## 1T-zirconium(IV) sulfide, Hf on the Zr site (Hf_Zr), under the most favorable growth conditions for the defect
r2SCAN+rVV10 with HSE06 band edges results
formation energy with Fermi level in mid gap: -0.03 eV

## orthorhombic Sb2Se3 (space group Pnma), Er on Sb's site, site 4c at 0.03 0.25 0.17, in the growth that favours it most
r2SCAN+rVV10 with HSE06 band edges results
formation energy with Fermi level in mid gap: 0.35 eV

## Ba4AgAuO6 (space group Cmcm), N on O's site, site 8e at 0.15 0 0, in the growth that favours it most
r2SCAN with HSE06 band edges results
formation energy with Fermi level in mid gap: 4.17 eV

## Ca5MgTe6 (space group #12), Te vacancy defect (Vac_Te), 4i site at (0.26, 0, 0.74), under the growth conditions most favorable for the defect
r2SCAN+rVV10 with HSE06 band edges results
remark: further charges may be stable
formation energy with Fermi level in mid gap: 1.68 eV

## Sr2SnS4 (space group #40), Sn-on-S antisite defect (Sn_S), 8c site (0.05, 0.27, 0.16), most favorable growth conditions for this defect
r2SCAN+rVV10 with HSE06 band edges results
formation energy with Fermi level in mid gap: 2.38 eV

## AlSiP (space group #156), O on the P site (O_P), 1b site (1/3, 2/3, 0.09), under the growth conditions most favorable for the defect
r2SCAN with HSE06 band edges results
formation energy with Fermi level in mid gap: 2.22 eV

## hexagonal lanthanum(III) oxide (space group #164), F in an interstitial position (F_i), under the most favorable growth conditions for the defect
r2SCAN with HSE06 band edges results
formation energy with Fermi level in mid gap: 0.31 eV

## BaCu3InS4 (space group #40), S vacancy defect (Vac_S), 4b lattice site, (x, y, z) = (0.25, 0.41, 0.73), growth limit where this defect forms most easily
r2SCAN with HSE06 band edges results
remark: further charges may be stable
formation energy with Fermi level in mid gap: 1.56 eV